AgAl₄RhRu₂ in R3̄m was studied in PBE, where its E_f equals -0.62 eV atom⁻¹.
Within PET-OMAD-S (machine-learned potential), 10H-SiC in P3m1 is found to have an E_f of -0.27 eV atom⁻¹. In the lab, SiC (phase not stated) shows a formation enthalpy of -65.3 kJ/mol (298 K).
Within r2SCAN, LiRuSn4 in I4/mcm is found to have an E_f of -0.23 eV atom⁻¹.
Co₂GeNi₂Si in P6̄m2 was studied in PET-OMat-S (machine-learned potential), where its E_f equals -0.30 eV atom⁻¹.
Within LDA, Pt₂SSe₇Zr₂ in P3m1 (remark: doubtful: it includes the strain energy of another functional's geometry) is found to have an E_f of -0.91 eV atom⁻¹.
Within PBEsol, Hf3ZrO8 in Amm2 is found to have an E_f of -3.51 eV atom⁻¹.
PtNiSi2 in Cc was studied in PBE, where its E_f equals -0.58 eV atom⁻¹.
pyrochlore lutetium stannate was studied in PBEsol, where its E_f equals -2.61 eV atom⁻¹.
Within PBE+D3(BJ), ReSSe₃W in P3m1 is found to have an E_f of -0.39 eV atom⁻¹.
AlLa₂O₆Sc in R3̄ was studied in LDA (remark: doubtful: it includes the strain energy of another functional's geometry), where its E_f equals -3.80 eV atom⁻¹.
CNVZr in R3m was studied in r2SCAN, where its E_f equals -1.14 eV atom⁻¹.
BaO₂Sr in R3̄m was studied in PBE+D3(BJ), where its E_f equals -1.97 eV atom⁻¹.
Within PBEsol, AgAuTe in Cmcm is found to have an E_f of 0.07 eV atom⁻¹.
Within PET-OMat-S (machine-learned potential), TiC in P-6m2 is found to have an E_f of -0.18 eV atom⁻¹. Experimentally, TiC (NaCl type, Fm-3m) has a formation enthalpy of -185 kJ/mol (298 K).
CoV2O4 in I41/amd was studied in PBE+U, where its E_f equals -2.23 eV atom⁻¹.
Within LDA, Ge2SeS in Pmc21 (remark: doubtful: it includes the strain energy of another functional's geometry) is found to have an E_f of -0.28 eV atom⁻¹.
ReS₃SeW in P3m1 was studied in LDA (remark: doubtful: it includes the strain energy of another functional's geometry), where its E_f equals -0.63 eV atom⁻¹.
AlInP₂ in P6̄m2 was studied in PET-OMat-S (machine-learned potential), where its E_f equals -0.12 eV atom⁻¹.
A15 GeTa₃ in Pm3̄n was studied in r2SCAN, where its E_f equals -0.19 eV atom⁻¹.
GeHfO₄ in Cmmm was studied in PBE, where its E_f equals -2.45 eV atom⁻¹.
Within MACE-MPA-0 (machine-learned potential), Cu₃IrTi₂W₂ in I4mm is found to have an E_f of -0.05 eV atom⁻¹.
Within PBE, LuAg2 in I4/mmm is found to have an E_f of -0.32 eV atom⁻¹.
Within PBE, Si₄Ti₂VZr in Pmm2 is found to have an E_f of -0.46 eV atom⁻¹.
Within LDA, O₆SnSr₂Ti in I4/m (remark: doubtful: it includes the strain energy of another functional's geometry) is found to have an E_f of -3.17 eV atom⁻¹.
Within PBEsol, Mg3CuZn2O6 in Cm is found to have an E_f of -1.90 eV atom⁻¹.
Within MACE-MPA-0 (machine-learned potential), AgZr₂ in Cmmm is found to have an E_f of 0.02 eV atom⁻¹.
Br₆CdCs₂Pb in Pmm2 was studied in SevenNet-l3i5 (machine-learned potential), where its E_f equals -1.36 eV atom⁻¹.
Within PBEsol, Mo₂NbNi₁₂Ta in Pmm2 (remark: doubtful: it includes the strain energy of another functional's geometry) is found to have an E_f of -0.24 eV atom⁻¹.
Ag2BiSbO6 in R3 was studied in PBE+D3 (remark: doubtful: it includes the strain energy of another functional's geometry), where its E_f equals -0.79 eV atom⁻¹.
AlOs₂Ta in Fm3̄m was studied in LDA, where its E_f equals -0.53 eV atom⁻¹.
CaCu₂Sb₂Sr in P3̄m1 was studied in PET-OMat-S (machine-learned potential), where its E_f equals -0.67 eV atom⁻¹.
Within PBEsol, Mo₂PtSe₂Te₄ in P3m1 (remark: doubtful: it includes the strain energy of another functional's geometry) is found to have an E_f of -0.17 eV atom⁻¹.